DFT results

Task: estimate the PBEsol result for a neutral P vacancy in a sheet of ZrP2O6F2 (33-atom cell).
Answer: net spin magnetic moment per cell 1 Bohr magnetons and maximum spin magnetic moment on a single atom 0.361 Bohr magnetons

Task: estimate the r2SCAN+rVV10 result for a two-dimensional (2D) nanosheet of HfZrVS6 (space group R3) (2 layers thick).
Answer: work function 6.30 eV

Task: estimate the BEEF-vdW result for neutral gallium on the phosphorus site in Ca4GaP (space group P4/mmm) (24-atom host supercell, chemical potentials taken from the elemental phases) (remark: doubtful: it includes the strain energy of another functional's geometry).
Answer: formation enthalpy 2.55 eV

Q: What does HSE06 give for V2MoCr (110) (space group Fm-3m) (slab thickness = 10.5 Å)?
A: The computed bandgap energy is 0.00 eV.

Task: estimate the HSE06 result for a neutral niobium vacancy defect (site 1 of 4) in Nb4MoCN4 (space group P3m1) (cell size N_atoms = 40).
Answer: average DOS within approximately ±0.4 eV of the Fermi level 0.117 states/eV per atom

Q: What does PBEsol+D3 give for MgCd2S2Se (100) (space group Imm2) (slab thickness = 6.2 Å)?
A: The E_vac − E_CBM is 3.98 eV.

Task: estimate the HSE06 result for Ti2RuCoSi2 (100) (space group Pmn21) (slab thickness = 3.8 Å).
Answer: computed bandgap energy 0.00 eV

Task: estimate the HSE06 result for the (10-10) surface of Y3PdZn3Ge2 (space group P-62m) (17.8 Å film).
Answer: computed bandgap energy 0.00 eV

Q: What does r2SCAN+SOC give for Mg5AgZn2 (space group Fmmm)?
A: The average DOS within approximately ±0.4 eV of the Fermi level is 0.300 states/eV per atom.

Task: estimate the PBEsol result for LaY2ScO6 (space group Cm).
Answer: lowest ω_opt(Γ) (< 0 if imaginary) 77.76 cm⁻¹

Task: estimate the OFR2 result for a zirconium-on-scandium substitution (site 2 of 4) in YSc4InN6 (space group Pm) (substituted fraction x = 1/16).
Answer: computed widest DOS gap near the Fermi level EF 0.663 eV and computed gap between the highest occupied and lowest unoccupied levels 0.000 eV

Q: What does WC give for Nb2Mo (001) (space group I4/mmm) (slab thickness = 14.6 Å) (remark: doubtful: it includes the strain energy of another functional's geometry)?
A: The E_surf is 2.81 J m⁻².